| compound | space group | system | method | remark | result |
|---|---|---|---|---|---|
| reaction of the OH⁻ anion with SiF₃–OSiF₃ (model compound for SiO₂) that cleaves the Si–O linkage in water | - | explicit solvation by 3 further H2O, 1 mol dm⁻³ etchant, by an associative mechanism | LC-ωPBE-D3(BJ)/SMD//B3LYP-D4 | this method missed its lab check | effective activation Gibbs energy at 25 °C (maximum rise above the lowest preceding minimum, reactants included) 50.8 kJ mol⁻¹; log₁₀(k_TST/s⁻¹) per bond (25 °C, [etchant] = 1 M) 3.9 |
| AlN | P63mc | ordered alloy with Y on 1 of 8 Al sites, wurtzite structure, neutral Al7YN8 cell of symmetry P3m1, in shear on (10-10) along [-12-10], other stresses relaxed | r²SCAN | - | Al-N bond length (most elongated bond of this type) under a shear strain of 17.5% 2.046 Å; Al-N bond length (most elongated bond of this type) under a shear strain of 21% 2.077 Å; Al-N bond length (most elongated bond of this type) under a shear strain of 24.5% 2.112 Å; Al-N bond length (most elongated bond of this type) under a shear strain of 28% 2.136 Å |
| vanadium substituent on the W sublattice of unsupported monolayer 2H-WTe₂ | - | - | HSE | such values missed their lab check | acceptor ionization energy (-/0) 0.56 eV; (-/0) level's depth below the conduction band minimum 0.97 eV; absolute (0/-1) transition level (vacuum level = 0) -4.44 eV |
| pair of neutral Al and Xe atoms in vacuum | - | ΔE = E_pair − ΣE_atom, lowest electronic state identified | scalar-relativistic PBE0 | not checked against measurements | interatomic potential energy U(r) at r = 0.25 Å 7472.7 eV; interatomic potential energy U(r) at r = 0.3 Å 4985.0 eV; interatomic potential energy U(r) at r = 0.35 Å 3450.5 eV; interatomic potential energy U(r) at r = 0.4 Å 2434.4 eV; interatomic potential energy U(r) at r = 0.45 Å 1767.2 eV; interatomic potential energy U(r) at r = 0.5 Å 1317.9 eV |
| non-crystalline Sc₂O₃ | - | reaction Sc-O + H2O → Sc-OH + H-O of one molecule with one Sc-O bond, at one 2.14 Å bond picked as typical, with the attacked Sc bonded to 6 O, and the leaving O to 4 Sc at angles of 97°, 98° and 118° to the bond, in the product | r²SCAN+rVV10 | a learned potential made the glass; other bonds change too; the attacked bond doesn't fully break | interatomic distance from the attacked Sc center to the leaving-group O 2.39 Å; d(Sc–O) between the attacked atom and the O from the molecule 2.20 Å; distance between the attacking molecule's oxygen and the transferring hydrogen 1.43 Å; r(leaving O···transferred H) 1.03 Å |
| wurtzite AlN doped with 50% Sc on the cation sites | - | (0001) film, -1% biaxial strain, one Al₂₄Sc₂₄N₄₈ SQS, single-domain | r²SCAN | not checked against measurements | d33,eff of a clamped film along the film normal 20.35 pm/V |
| otherwise H-terminated 4H-SiC(0001) with bilayer steps | - | reaction H(g) + Cl* → HCl(g) (abstraction by a radical) at a surface C atom at a step's edge, neighbouring C capped by H, 2.62 nm² simulation cell | rev-vdW-DF2//r²SCAN+rVV10 | not checked against measurements | pre-reaction adsorption energy, negative when bound -0.09 eV; reaction energy ΔE, separated reactants → separated products -1.39 eV; reaction energy excluding product desorption (separated reactants to adsorbed products) -1.55 eV; ΔE_des of the gaseous product 0.16 eV |
| amorphous Ga-Zn oxide (Ga:Zn = 1:2) | - | Ga atom (bonded to 5 O; 3.76 Å from the defect) at interstitial H (charge +1; as a hydroxyl; nearest metals Zn at 2.5 Å, Zn at 2.5 Å, Zn at 2.7 Å, Zn at 2.9 Å and Zn at 3.2 Å) | HSE06 on r²SCAN geometries | such values missed their lab check; a learned potential made the glass; includes a lasting rearrangement of the glass | C_Q(⁷¹Ga) -11.1 MHz |
| amorphous HfO2 with 6.7 OH per nm² | - | reaction Hf(NMe2)4 → HfC8H24N4(H)* (in which the surface's O-H bond parts, with what it took from the surface in brackets; Hf(NMe2)4 = tetrakis(dimethylamido)hafnium) at a full inhibitor layer of 3-hexyne (bound by hexyne + H* → C6H11*; 2.5 per nm²), 1.19 nm² cell | r²SCAN+rVV10 | not checked against measurements; one patch of a glass that a learned potential made | apparent activation energy relative to the separated reactants 0.22 eV; reaction barrier from the adsorbed state 0.99 eV; transition-state destabilization by the inhibitor (positive if raised), inhibited minus uninhibited surface at their respective best sites 2.67 eV |
| bcc Mo(110) / Zr-terminated CrB-type ZrSi(010) junction | - | layers bottom-up, 12:6 surface cells, max. strain 1.7%, close-packed directions parallel | RPBE | the same calculation in r2SCAN missed its lab check; an idealized interface | work of adhesion between lower molybdenum and upper ZrSi 2.83 J/m^2 |
| Si | Fd-3m | recoiling Si atom, bonded to 4 Si, 144-atom cell at 0 K, kicked along [-0.04 -0.73 1], 35° from pointing at a bonded neighbour, on a line that passes 0.6 Å from the Si atom 3.8 Å ahead | r²SCAN molecular dynamics | - | greatest distance of the primary recoil atom from its original site for an initial kinetic energy of 20.6 eV 5.02 Å; greatest distance of the primary recoil atom from its original site for an initial kinetic energy of 24.8 eV 5.14 Å; greatest distance of the primary recoil atom from its original site for an initial kinetic energy of 27.1 eV 5.07 Å; greatest distance of the primary recoil atom from its original site for an initial kinetic energy of 29.7 eV 5.11 Å |
| gaseous RhO3 | - | name: rhodium trioxide | binary-encounter-Bethe (BEB) theory on Hartree-Fock orbitals with an ωB97M-V threshold | not checked against measurements; its ionization threshold is unsure; Hartree-Fock's electronic state may differ from DFT's; spin-contaminated | peak total electron-impact ionisation cross-section 7.49 Å²; electron energy E_max at peak ionization cross section 104 eV |
| reaction of the OH⁻ anion with Ga(OH)₂(H₂O)–PH₂ (model compound for GaP) that cleaves the Ga–P linkage in water | - | extra explicit H2O: 3, etchant: 1 mol/L, reaction type: hydrolysis | ωB97M-V/C-PCM//B3LYP-D4 | this method missed its lab check; the change with temperature is unreliable; the metal has fewer neighbors than in many solids, so may react far more easily than its film; the metal may hold too few waters; ωB97M-V's barriers on metals are below measured ones | log₁₀(k_TST/s⁻¹) per bond (80 °C, [etchant] = 1 M) -0.3 |
| amorphous In-Zn oxide (In:Zn = 1:5) | - | O atom (of a hydroxyl; neighbours Zn at 1.97 Å (which has 5 O), Zn at 2.03 Å (5 O), Zn at 2.10 Å (5 O); H at 0.969 Å; 0.97 Å from the defect) at interstitial H (charge +1; as a hydroxyl; nearest metals Zn at 2.4 Å, Zn at 2.5 Å, Zn at 2.6 Å, Zn at 2.6 Å and Zn at 2.7 Å) | HSE06 on r²SCAN geometries | such values missed their lab check; a learned potential made the glass; includes a lasting rearrangement of the glass | C_Q(¹⁷O) -6.73 MHz; quadrupolar asymmetry 0.09 |
| gaseous HfClBr | - | name: bromochlorohafnium | ωB97X-D3(BJ) | - | net atomic charge of hafnium in the Hirshfeld scheme 0.42 e; net atomic charge of chlorine in the Hirshfeld scheme -0.22 e; net atomic charge of bromine in the Hirshfeld scheme -0.20 e |
| aqueous cleavage of the Si-O bond of SiF3-OGe(OH)3 (a cluster model of SiGe's oxide) by water (helped by H3PO4) | - | explicit solvation by 3 further H2O, 1 mol dm⁻³ etchant, by an associative mechanism | B3LYP-D4/C-PCM | this method missed its lab check | free energy rise between the two structures that determine the ωB97M-V barrier (25 °C) 30.5 kJ mol⁻¹ |